Calculated properties

[sX-LDA] indium metal (Cmcm) (remark: doubtful: it includes the strain energy of another functional's geometry): energy relative to the I4/mmm phase = 9.26 meV atom⁻¹